Computed values

With DFT-r2SCAN, we obtain for an O atom (bonded to 1 Ga and 2 Zn at 1.81 to 1.92 Å) (the higher in coupling of 2 such) in a-InGaZnO₄ (low density, 4.75 g/cc) (defect-free, melt-quenched sample 4) (remark: such values missed their lab check; a learned potential made the glass) a nuclear quadrupole coupling constant C_Q of ¹⁷O of 4.83 MHz and a ηQ of 0.69.